Simulation summary

Compound; Case; Method; Remark; Result
amorphous InGaZnO4; "O atom (bonded to 1 In, 1 Ga and 3 Zn; 3.21 Å from the defect) at an O vacancy holding two H (charge +2; as one H on metal and a hydroxyl; the missing O was bonded to 1 Ga and 3 Zn; nearest metals Zn at 1.8 Å, Zn at 1.9 Å, Zn at 2.7 Å, Ga at 3.1 Å and In at 3.4 Å)"; LAK on r²SCAN geometries; "such values missed their lab check; a learned potential made the glass"; quadrupole coupling C_Q of ¹⁷O -2.73 MHz
amorphous In-Ga-Zn oxide (In:Ga:Zn = 4:1:1); "O atom (bonded to 4 In; 3.17 Å from the defect) at interstitial H (charge -1; as a hydroxyl; nearest metals In at 2.3 Å, Zn at 2.4 Å, In at 2.6 Å, In at 2.7 Å and In at 3.4 Å)"; r2SCAN; "such values missed their lab check; a learned potential made the glass; it may ionize in a larger cell; metals trap two of the electrons, and in HSE06 such forms are almost never as stable as charge +1; includes a lasting rearrangement of the glass"; "quadrupole coupling C_Q of ¹⁷O 2.07 MHz; field-gradient asymmetry η 0.42"
amorphous phase of In-Ga-Zn-O with 10:1:1 cation stoichiometry; "O atom (bonded to 4 In; 3.05 Å from the defect) at interstitial H (charge -1; as a hydroxyl; nearest metals In at 2.4 Å, In at 2.5 Å, In at 2.6 Å, In at 2.9 Å and In at 3.1 Å)"; LAK on r²SCAN geometries; "such values missed their lab check; a learned potential made the glass; it may ionize in a larger cell; metals trap two of the electrons, and in HSE06 such forms are almost never as stable as charge +1; the sign means little, as η is near 1"; quadrupole coupling C_Q of ¹⁷O 1.20 MHz
amorphous phase of In-Ga-Zn-O with 2:2:1 cation stoichiometry; O atom (bonded to 2 Ga and 1 Zn at 1.80 to 1.96 Å), melt-quench model no. 2, without defects; r2SCAN; "such values missed their lab check; a learned potential made the glass"; "quadrupole coupling C_Q of ¹⁷O 5.63 MHz; field-gradient asymmetry η 0.22"
amorphous ternary oxide containing gallium and zinc in a mole ratio of 1 to 2; "O atom (bonded to 2 Ga and 1 Zn; 3.11 Å from the defect) at interstitial H (charge -1; as H on metal; nearest metals Zn at 1.6 Å, Zn at 1.7 Å, Zn at 2.9 Å, Ga at 3.0 Å and Zn at 3.2 Å)"; r2SCAN; "such values missed their lab check; a learned potential made the glass; usually not the lowest form at this charge; the sign means little, as η is near 1"; "quadrupole coupling C_Q of ¹⁷O 5.20 MHz; field-gradient asymmetry η 0.97"
amorphous ternary oxide containing indium and gallium in a mole ratio of 1 to 5; O atom (bonded to 1 In and 2 Ga at 1.83 to 2.16 Å), melt-quench model no. 1, without defects; r²SCAN with semicore states; "such values missed their lab check; a learned potential made the glass"; quadrupole coupling C_Q of ¹⁷O 4.61 MHz
amorphous In-Ga-Zn oxide (In:Ga:Zn = 1:3:2); "O atom (bonded to 2 Ga and 1 Zn; 2.50 Å from the defect) at an O vacancy holding two H (charge 0; as two H on metals; the missing O was bonded to 2 In and 1 Ga; nearest metals In at 1.8 Å, Ga at 1.8 Å, In at 2.3 Å, Ga at 3.1 Å and Ga at 3.2 Å)"; LAK on r²SCAN geometries; "such values missed their lab check; a learned potential made the glass"; quadrupole coupling C_Q of ¹⁷O 5.12 MHz
amorphous Ga2O3; "O atom (bonded to 2 Ga; 3.16 Å from the defect) at an O vacancy (charge 0; the missing O was bonded to 4 Ga; nearest metals Ga at 1.4 Å, Ga at 2.0 Å, Ga at 2.1 Å, Ga at 2.2 Å and Ga at 3.4 Å)"; HSE06 on r²SCAN geometries; "such values missed their lab check; a learned potential made the glass"; quadrupole coupling C_Q of ¹⁷O 5.01 MHz
amorphous phase of In-Ga-Zn-O with 4:2:3 cation stoichiometry; "O atom (bonded to 2 In and 1 Zn; 3.92 Å from the defect) at an O vacancy holding two H (charge +2; as one H on metal and a hydroxyl; the missing O was bonded to 1 In, 1 Ga and 2 Zn; nearest metals Ga at 1.8 Å, Zn at 2.1 Å, In at 2.5 Å, Zn at 2.9 Å and Zn at 3.5 Å)"; LAK on r²SCAN geometries; "such values missed their lab check; a learned potential made the glass"; quadrupole coupling C_Q of ¹⁷O 5.05 MHz
amorphous In-Ga-Zn oxide (In:Ga:Zn = 3:1:1); "O atom (bonded to 3 In and 1 Ga; 3.89 Å from the defect) at an O vacancy holding two H (charge 0; as two H on metals; the missing O was bonded to 2 In and 2 Zn; nearest metals Zn at 1.9 Å, In at 2.2 Å, Zn at 2.5 Å, In at 2.5 Å and Zn at 3.0 Å)"; HSE06 on r²SCAN geometries; "such values missed their lab check; a learned potential made the glass"; quadrupole coupling C_Q of ¹⁷O -3.44 MHz
amorphous phase of In-Ga-Zn-O with 5:1:6 cation stoichiometry; "O atom (bonded to 2 In and 2 Zn; 3.49 Å from the defect) at an O vacancy (charge 0; the missing O was bonded to 3 In and 1 Zn; nearest metals In at 1.5 Å, Zn at 1.8 Å, In at 2.3 Å, In at 2.9 Å and Zn at 3.3 Å)"; r2SCAN; "such values missed their lab check; a learned potential made the glass"; "quadrupole coupling C_Q of ¹⁷O 2.84 MHz; field-gradient asymmetry η 0.56"
amorphous phase of In-Ga-Zn-O with 1:2:1 cation stoichiometry; "O atom (bonded to 2 Ga and 2 Zn; 3.11 Å from the defect) at an O vacancy (charge +2; the missing O was bonded to 3 Ga; nearest metals Ga at 2.5 Å, Ga at 2.6 Å, Ga at 2.8 Å, Zn at 3.5 Å and Ga at 3.6 Å)"; HSE06 on r²SCAN geometries; "such values missed their lab check; a learned potential made the glass; includes a lasting rearrangement of the glass"; quadrupole coupling C_Q of ¹⁷O 2.89 MHz